First-principles data

Crystal	System	Method	Remark	Result
interstitial C at the coincidence interface of Si-terminated NiSi2(111) with Ti-terminated TiN(111)	ground-state interstitial site, one solute per 0.88 nm² of interface, 7:12 surface-cell match, rotation angle 10.9°, TiN under -2.8% and -2.8% in-plane strain	DFT (r2SCAN)	not checked against measurements; an idealized interface, with no sites tried inside the TiN	segregation energy relative to an interstitial site in bulk NiSi$_{2}$ (negative = favourable) -2.39 eV
interstitial C at the Σ11 (113)[1-10] STGB in CaF2-type NiSi$_{2}$	one impurity atom per 0.72 nm²	DFT (r2SCAN)	not checked against measurements	E$_{seg}$ at the most stable site, relative to a bulk NiSi$_{2}$ interstitial site (negative = bound) -2.16 eV